| Crystal | Space group | System | Method | Remark | Result |
|---|---|---|---|---|---|
| Pt adatom on freestanding monolayer 1T-ZrSe$_{2}$ | - | - | dielectric-dependent range-separated hybrid r2SCAN | a charge is only barely stable | stable defect charge q (E$_{F}$ = midgap) 0.00 e; largest stable q (signed) 2 e; q$_{min}$ (stable charge states) -2 e |
| N1 Zr1 | Fm$\bar{3}$m, cubic | Pd diffusing by the vacancy mechanism, occupying the N lattice site, associated with a missing N atom | r2SCAN | - | Bader charge of Pd in the lowest-energy configuration -1.60 e; magnetic moment of Pd in the lowest-energy state 0 Bohr magnetons; ground-state relaxation volume 15.6 Å3; minimum Pd-Zr distance in the ground state 2.50 Å |
| aqueous cleavage of the Si-Si bond of SiH-Si at a corner of a ten-atom cage cut from silicon and capped with H, as on a (111) face (a cluster model of silicon) by acid hydrolysis with H3O⁺ | - | 1 M etchant, +3 explicit H2O, direct reaction, no adduct formed | PBE0-D3(BJ)/SMD//B3LYP-D4 | this method missed its lab check; probably too high, as the hydronium must stay beside the bond | ΔG‡ at 25 °C (maximum rise in G from the reactants or any prior minimum) 195.3 kJ/mol; decadic logarithm of the Eyring–Polanyi rate per bond in s⁻¹ at 25 °C with etchant at 1 mol dm⁻³ -21.4 |
| molybdenum (100) (clean starting surface, added chlorine coverage 5.1 nm⁻²) | - | recoil ejection of MoCl from the surface, outward normal recoil on the MoCl moiety as a whole, bridging ligands shared with neighbours included, surface coordination 9 Mo-Mo/1 Cl-Mo, Mo 2.12 Å down from the highest atom, 0.79 nm² surface cell, 0 K, 8.187 eV, one trajectory | r2SCAN molecular dynamics | - | MoCl center-of-mass kinetic energy along the surface normal at 176.04 fs 0.81 eV; MoCl center-of-mass kinetic energy along the surface normal at 229.62 fs 0.48 eV |
| gas-phase reaction CuI + (CH₃)₂NNH₂ → Cu(CH₃N(CH₃)NH) + HI | - | - | collision-limit rate theory on PW6B95-D3(BJ)//ωB97X-D3(BJ) | the same calculation in ωB97M-V missed its lab check on rates; no saddle was found, and the real rate may be far lower; the pair may be trapped as a complex | log10 of an upper limit on the rate constant (cm³ molecule⁻¹ s⁻¹) at 100 °C in the high-pressure limit -31.3; log10 of an upper limit on the rate constant (cm³ molecule⁻¹ s⁻¹) at 200 °C in the high-pressure limit -26.8; log10 of an upper limit on the rate constant (cm³ molecule⁻¹ s⁻¹) at 300 °C in the high-pressure limit -23.8; log10 of an upper limit on the rate constant (cm³ molecule⁻¹ s⁻¹) at 400 °C in the high-pressure limit -21.7 |
| NiCp adsorbed on Ni/Si-terminated NiSi(111) precovered with 10.4 O per nm² | - | 1.16 nm² cell | rev-vdW-DF2 | the layer has a lower arrangement that the search missed; the search may have missed a lower arrangement of the layer; may include a further rebuilding of the surface | net adsorbate charge (Bader partitioning of the electron density) -0.07 e; adsorbate-induced work function change -0.79 eV; highest harmonic vibrational frequency of the adsorbate 3165 cm^-1 |
| H2O adsorbed on Ru(0001) precovered with 2.0 CH2CHCHCH2 per nm² | - | 1.02 nm² cell | optB88-vdW//rev-vdW-DF2 | the same calculation in rev-vdW-DF2 missed its lab check on clean surfaces | surface binding energy of the adsorbate, E$_{b}$ (negative if bound) -0.48 eV; adsorption energy difference from the bare surface (positive if weaker) 0.12 eV |
| amorphous In-Ga-Zn oxide (In:Ga:Zn = 2:1:3) | - | Ga atom (bonded to 4 O; 3.21 Å from the defect) at an O vacancy holding one H (charge +1; as H on metal; the missing O was bonded to 3 In; nearest metals In at 2.1 Å, In at 2.2 Å, In at 2.6 Å, Ga at 2.7 Å and Ga at 3.2 Å) | HSE06 on r2SCAN geometries | such values missed their lab check; a learned potential made the glass | gallium-71 quadrupolar coupling C_Q -23.1 MHz |
| H/Si(111) (H-capped everywhere but the reacting site) | - | band of the Si-Cl stretch of Cl bonded to Si (2 modes per cell) at the reacting site after the step SiH2Cl2(g) → SiH2Cl* + Cl* (at two neighbouring top atoms (bare Si and bare Si)), 1.2 nm² per periodic cell | PBEsol | not checked against measurements; the product may have lower forms | IR intensity per cell with the field normal to the surface 26 km/mol |
| 4H-SiC | - | N–S defect pair (N$_{i}$–S$_{C}$), 4H polytype, charge 0, spin 1/2, on the hexagonal site of C, about C1 symmetry, nucleus: C with 4 Si at 1.84 to 1.90 Å, 1.88 Å from the atom with the most spin | PBEsol on HSE06 geometries | this charge is never the stable one | ¹³C Fermi contact term a 53.6 MHz; anisotropic ¹³C HFC A$_{aniso}$ (A∥ = A$_{iso}$ + 2A_aniso) 2.50 MHz; net spin within the atom's Voronoi cell 0.037 electrons |
| SiH4 adsorbed on Si-terminated MnP-type RhSi(011) (axes b < a < c) precovered with 4.4 PF3 per nm² | - | slab cell with a surface area of 1.58 nm² | rev-vdW-DF2 | this method missed its lab check on clean surfaces; an adsorbed state may be short-lived; it may split as it lands; it binds differently on the clean surface | adsorption energy difference from the bare surface (positive if weaker) 0.17 eV |
| unsupported (001) nanosheet comprising 6 cationic layers of antipolar Pbca-HfO$_{2}$ | - | indexed to lattice parameters 10.0, 5.2 and 5.0 Å, clean slab, each 52 Å² surface cell containing 1 O vacancy and 2 La on outermost-layer Hf sites | r2SCAN+rVV10 | not checked against measurements | ⟨ECoN⟩ of La 5.2; average La bond length 2.359 Å; avg. La partial charge (Bader) 2.13 e; smallest lanthanum–lanthanum spacing 5.70 Å; shortest La–V_O distance 2.13 Å; average change in bond vectors far from the dopants 0.02 Å |